Calculated properties

We ran HSE06 hybrid DFT on Cd$_{2}$Hg$_{3}$S$_{3}$Se$_{2}$ (space group R-3m) and found that its calculated bandgap is 0.00 eV. We ran HSE06 hybrid DFT on intermetallic Zr$_{3}$Mn$_{2}$Pd (space group P4/mmm) (remark: doubtful: the average over energy may be far from the value at the Fermi level itself, and can even change the other way) and found that its density of states N(E) averaged over approximately E$_{F}$ ± 0.2 eV is 0.198 states/eV per atom. We ran DFT (PBEsol) on intermetallic Ir$_{7}$Ni$_{2}$ (space group P-31m) and found that its density of states N(E) averaged over approximately E$_{F}$ ± 0.2 eV is 1.242 states/eV per atom. We ran r2SCAN meta-GGA on InGa4As3Bi2 (space group R3m) and found that its ΔE$_{f}$ is -0.21 eV per atom. We ran LDA (VWN) on Hf$_{2}$Ta$_{6}$SiGe$_{3}$ (space group C2) and found that its density of states N(E) averaged over approximately E$_{F}$ ± 0.4 eV is 0.583 states/eV per atom. We ran HSE06 hybrid DFT on intermetallic AgRu$_{2}$Al$_{3}$In (space group Amm2) (under biaxial strain of +3.6% in the (001) plane, other dimensions fixed) and found that its calculated bandgap is 0.00 eV. We ran r2SCAN meta-GGA on Ir$_{3}$WO$_{8}$ (iridium tungsten oxide) (space group Immm) and found that its cell volume per atom is 10.9 Å³ per atom. When intermetallic Ti$_{5}$In (space group Cmmm) is calculated with PET-MAD-S 1.6 (machine-learned potential), the lowest zone-centre optic mode frequency (negative when imaginary) is 138.6 1/cm. We ran PET-MAD-S 1.6+D3(BJ) (machine-learned potential) on W2MoSe6 (space group P-6m2) and found that its cell volume per atom is 21.2 Å³ per atom. We ran r²SCAN+D3(BJ) on NbPt$_{4}$Se$_{8}$Te$_{2}$ (space group P3m1) (P = 2 GPa) and found that its volumetric strain is -5.307 %. We ran MN15-L on Mo$_{2}$CrNiN (molybdenum chromium nickel nitride) (space group P4/mmm) and found that its density of states N(E) averaged over approximately E$_{F}$ ± 0.2 eV is 0.939 states/eV per atom. We ran DFT-LDA on Cs2Zn2AsP (space group P-6m2) and found that its 50th-percentile optical transition energy is 2.848 eV.